YPdIn (P-62m): calculated and measured properties

Lattice constant c
- calculated, DFT (r2SCAN): 3.815 Å
- lab: 3.819 Å (Fe2P type)

Lattice constant a
- calculated, DFT (r2SCAN): 7.697 Å
- lab: 7.649 Å (Fe2P type)